## Pt-Ni-Cu compound Pt₂NiCu₃ (No. 12)
PET-OMat-S (machine-learned potential) results
incompressibility: 181 GPa

## Sc-Pd-Zn compound Sc₃Pd₂Zn₇ (No. 12), point defect Cd_Pd, on 1 of 6 sublattice sites
HSE06 results
electronic DOS in a window of about ±0.4 eV centered on the Fermi energy: 0.527 states/eV per atom